First-principles data

When the conversion of Pt(CH₃)₂* + H* into Pt(CH₃)* + CH₄* on the Si-terminated PtSi(011) slab (bulk cell with b < a < c) is calculated with harmonic transition-state theory on optB88-vdW//rev-vdW-DF2 (remark: the same calculation in rev-vdW-DF2 missed its lab check on barriers; a much lower path may exist), the log₁₀(k_−1/s⁻¹), reverse step, per site with θ = 1 for each reacting adsorbate, T = 300 °C is 0.9.

When the V_As–N_As complex in zinc blende GaAs [F4̄3m] (lowest-energy configuration for each charge state) is calculated with HSE06, the defect level E(+3/+1) − Ev, hydrostatic strain with ΔV/V₀ = -1.5% is 0.011 eV, the defect level E(+3/+1) − Ev, hydrostatic strain with ΔV/V₀ = +1.5% is 0.224 eV, the charge transition level ε(+3/+1) relative to the VBM at +2% biaxial strain in the (001) plane, most favorable defect orientation is 0.117 eV and the (+3/+1) charge transition level above the VBM at +1% strain under uniaxial stress along [110], most favorable defect orientation is 0.120 eV.

When the gas-phase insertion MoO2F2 + SiF2 → MoO2(SiF3)F is calculated with PBE0-D3(BJ)//ωB97X-D3(BJ) (remark: the same calculation in ωB97M-V missed its lab check on transition metals' reaction enthalpies; a species has a lower, rearranged form), the enthalpy of reaction at 298 K is -163.2 kJ/mol.

We ran r2SCAN + harmonic transition-state theory on N interstitial migration in cubic Al [Fm3̄m] (N₂ pressure of 1 bar, dilute limit assumed, compound phases excluded) (remark: this method missed its lab check on diffusivities; beyond the dilute limit, so only a formal value) and found that its common logarithm of the permeability coefficient in atoms per metre per second at 100 °C is 15.4, its common logarithm of the permeability coefficient in atoms per metre per second at 400 °C is 16.8 and its common logarithm of the permeability coefficient in atoms per metre per second at 800 °C is 17.6.